Calculated properties

Q: What does LDA on r2SCAN+rVV10 geometries give for a free-standing (-111) film of 6 cation layers cut from monoclinic (P21/c) Hf0.5Zr0.5O2 (Hf and Zr in alternate planes, with 2 H2O taken up on each face, doped with 2 Gd for Hf and 1 O vacancy per 44 Å² cell, dopants in the outermost cation layer at the face with the higher vacuum level before doping) (remark: the same calculation in r2SCAN+rVV10 missed its lab check)?
A: The segregation energy from the film's middle (negative if favorable) is -0.884 eV per Gd.

Task: estimate the r2SCAN+rVV10 result for a free-standing (-111) slab of monoclinic (P21/c) HfO2 with 6 cation layers (H2O coverage of 2 per face, 2 Gd in place of Hf and 1 missing O per 44 Å² cell, dopants in the second cation plane from the surface) (remark: this method missed its lab check).
Answer: segregation energy from the film's middle (negative if favorable) -0.273 eV per Gd